Calculated properties

Within r²SCAN, La3MgGa2 (space group P4/mmm) is found to have an absorption of a small sphere in water (400 to 700 nm) of 17 μm²/μm³ and an absorption of a small sphere in water (700 to 1350 nm) of 3.9 μm²/μm³.

Within r²SCAN, C4H16B2N2 (space group P-1) is found to have a r2SCAN gap without the coupling of 5.91 eV.

CaCuSeF (space group P4/nmm) was studied in r²SCAN, where its r2SCAN gap without the coupling equals 1.82 eV.

Within r²SCAN, Zr5Zn2Sb (space group I4/mcm) is found to have a mean Bader basin volume (Zr) of 18.6 Å³, a mean Bader basin volume (Zn) of 21.8 Å³ and a mean Bader basin volume (Sb) of 31.5 Å³.

Ba6PtAu2S (space group R3) was studied in r²SCAN, where its mean Bader charge (Ba) equals 1.11 e, its mean Bader charge (Pt) equals -1.79 e, its mean Bader charge (Au) equals -1.66 e and its mean Bader charge (S) equals -1.54 e.

LaNi2Sb2 (space group P4/nmm) was studied in r²SCAN, where its unscreened plasma energy of free electrons equals 3.71 eV, its least unscreened plasma energy over polarisations equals 3.14 eV, its lowest plasmon equals 14.87 eV, its sunlight absorbed by an opaque piece equals 47 %, its daylight through a 10 nm film equals 30 % and its width of hyperbolic range equals 0.00 eV.

Within r2SCAN+rVV10, KBa2Br5 (space group Immm) is found to have a volume of 38 Å³/atom.

Ba(PF6)F (space group P-1) was studied in r²SCAN, where its electron effective mass equals 0.63 m_e.

Ag2S (space group P4/nmm) was studied in HSE, where its theoretical band gap equals 1.2 eV. In experiments on Ag2S (α, acanthite, P21/c), the band gap is 0.9 eV (300 K, direct).

CaAuGa (space group Pnma) was studied in r²SCAN, where its mean Bader charge (Ca) equals 1.41 e, its mean Bader charge (Au) equals -1.42 e and its mean Bader charge (Ga) equals 0.01 e.

Within r²SCAN, Sr5Zn4 (space group C2/m) is found to have an interband ε2 (0.5 eV) of 68, an interband ε2 (0.75 eV) of 46, an interband ε2 (1 eV) of 33, an interband ε2 (1.25 eV) of 19, an interband ε2 (1.5 eV) of 13 and an interband ε2 (2 eV) of 6.8.

PuSn2Sb (space group P4/mmm) was studied in r2SCAN+rVV10, where its states at the Fermi level equals 0.68 per eV per atom.

MnInCrS4 (space group Imma) was studied in r2SCAN + spin-orbit coupling, where its magnetic anisotropy constant equals 0.029 MJ/m³ and its magnetic anisotropy energy equals 0.013 meV per magnetic atom.

RbCuSbCl6 (space group P1) was studied in r2SCAN+rVV10, where its sizes of spin moments (with spin-orbit coupling, Cu) equals 0.57 μB.

Within r2SCAN shifted to the HSE06 gap, Ca2BiSbO6 (space group R-3) is found to have a refractive index at long wavelengths of 2.08, an electronic permittivity of 4.32, a refractive index at 589 nm of 2.15, a birefringence at long wavelengths of 0.081, a birefringence at 589 nm of 0.089 and a Abbe number of 21.

CuGe2SiP4 (space group I-42m) was studied in r²SCAN, where its nearest neighbours (Cu–P) equals 2.26 Å, its nearest neighbours (Si–P) equals 2.26 Å and its nearest neighbours (Ge–P) equals 2.38 Å.

Cr2Co3Ir3 (space group Amm2) was studied in r²SCAN, where its plasma frequency equals 3.62 eV, its rms Fermi velocity equals 2.66 ×10⁵ m/s, its resistivity times mean free path equals 12.0 ×10⁻¹⁶ Ω m², its lowest plasma frequency equals 3.44 eV, its highest plasma frequency equals 3.75 eV and its resistivity times mean free path along best axis equals 11.5 ×10⁻¹⁶ Ω m².

Within r2SCAN+rVV10, Cs2KBi2Br9 (space group P-3m1) is found to have a quadrupole coupling size (K) of 0.124 MHz, a highest NQR line (K) of 0.062 MHz, a field gradient Vzz (Bi) of -2.15 ×10²¹ V/m², a field gradient's asymmetry (Bi) of 0.00, a quadrupole coupling size (Bi) of 21.9 MHz and a highest NQR line (Bi) of 3.65 MHz.

Y2Co5B4 (space group Fmmm) was studied in r²SCAN, where its resistivity times mean free path along worst axis equals 30.1 ×10⁻¹⁶ Ω m² and its spin polarisation of current equals 14 %.

Within r²SCAN, NdNi2As2 (space group I4/mmm) is found to have an elastic constant (C11) of 218 GPa, an elastic constant (C12) of 61.1 GPa, an elastic constant (C13) of 87.6 GPa, an elastic constant (C33) of 147 GPa, an elastic constant (C44) of 66.2 GPa and an elastic constant (C66) of 44.5 GPa.

C15H8Br2N2 (space group P-1) was studied in r2SCAN+rVV10, where its energy above hull equals 427 meV/atom, its cohesive energy equals 5.28 eV/atom and its density equals 1.93 g/cm³.

Cs2ReBr5F (space group I4mm) was studied in r2SCAN+rVV10 shifted to the HSE06 gap, where its refractive index at 589 nm (across c) equals 1.97 and its refractive index at 589 nm (along c) equals 1.85.

Within r²SCAN, SrNb2O6 (space group C2/m) is found to have an electrons per atom (filled shells, Nb 4d) of 2.5, a band centre from the valence band top (filled shells, Nb 4d) of -3.05 eV, an electrons per atom (filled shells, O 2p) of 4.9 and a band centre from the valence band top (filled shells, O 2p) of -1.74 eV.

CaLaAgSe3 (space group P21/m) was studied in HSE, where its theoretical least direct gap equals 1.57 eV and its theoretical band gap with spin-orbit coupling equals 1.56 eV.